With r2SCAN, we obtain for wurtzite-type GaN with strontium substituted on 25% and silicon on 25% of the cation sites (fully relaxed, single Ga24Sr12Si12N48 SQS, single domain) (remark: the same calculation in r2SCAN+rVV10 missed its lab check) a piezoelectric modulus d31 of -0.6 pm/V and a piezoelectric modulus d15 of -3.9 pm/V. Calculations on polar Pca2₁ Hf0.5Zr0.5O2 containing Tm on 12.5% of cation sites together with compensating O-site vacancies on 3.12% of O sites (at zero stress, single quasirandom Hf14Zr14Tm4O62 supercell without domain walls, tensor axes: 1 long axis, 3 along P (P = 0 in fluorite)) with PBEsol (remark: not checked against measurements) yield a piezoelectric modulus d31 of 3.2 pm/V, a piezoelectric modulus d32 of -3.6 pm/V, a piezoelectric modulus d15 of 4.5 pm/V and a piezoelectric modulus d24 of 11.6 pm/V. Calculations on La,V-codoped polar orthorhombic Hf0.5Zr0.5O2 (Pca2₁) with 9.38% La and 9.38% V on the cation sites (at zero stress, single quasirandom Hf13Zr13La3V3O64 supercell without domain walls, tensor axes: 1 long axis, 3 along P (P = 0 in fluorite)) with LDA (remark: not checked against measurements; uncertain, as one strain is very soft) yield a piezoelectric modulus d31 of -15.3 pm/V, a piezoelectric modulus d32 of -5.6 pm/V, a piezoelectric modulus d15 of -8.8 pm/V and a piezoelectric modulus d24 of 17.2 pm/V. Calculations on polar orthorhombic (Pca21) ZrO2 with V on 3.12% of the cation sites and N on 1.56% of the anion sites (stress-free, one quasi-random Zr31VO63N cell, single domain, axis 1 the long one and 3 along the polarization as counted from fluorite) with r2SCAN (remark: not checked against measurements) yield a piezoelectric modulus d31 of -5.6 pm/V, a piezoelectric modulus d32 of -3.1 pm/V, a piezoelectric modulus d15 of -5.3 pm/V and a piezoelectric modulus d24 of 8.9 pm/V.